Calculated properties

compound & space group & case & method & remark & proportion of the equilibrium crystal habit covered by {0001} faces [%] \\
\hline
LiO6SbTe & P-31c & face: (0 0 1) & DFT (r2SCAN) & - & 64 \\
Ba6O18Ru4TiTl & P-3m1 & face: (0 0 1) & r2SCAN+rVV10 & - & 64 \\
IrTe2 & P-3m1 & face: (0 0 1) & DFT (r2SCAN) & - & 49 \\
B2CaNa2Pd6Rb & P6/mmm & face: (0 0 1) & DFT (r2SCAN) & - & 47 \\
Li2O9Pt2Ti2 & P-1 & - & DFT (r2SCAN) & with most of the surface rearranged & 0.0 \\
C2O4Ti9 & P-3c1 & - & DFT (r2SCAN) & - & 8 \\